DFT results

Calculations on HfTiO4 (P2/c) with r²SCANh yield a net spin moment of 0.00 Bohr magnetons per atom.
With r²SCAN, we obtain for Cs2SnI2Br4 (No. 139) an ε_elec from r2SCAN of 3.73.